DFT results

hybrid DFT (HSE06) run on wurtzite ZnO [#186], Ag–N complex (AgZn–NO), charge +3, spin 1/2, about Cs symmetry, nucleus: Zn with 4 O at 1.91 to 2.00 Å, 4.39 Å from the atom with the most spin, mean of 2 alike finished: ⁶⁷Zn quadrupolar coupling constant CQ = -14.5 MHz, quadrupolar asymmetry parameter ηQ = 0.37, Voronoi spin population of the atom = -0.001 electrons, s-projected spin magnetization within the atom's PAW sphere = 0.001 electrons, PAW-sphere p spin population of the atom = 0.001 electrons, d-projected spin magnetization within the atom's PAW sphere = -0.001 electrons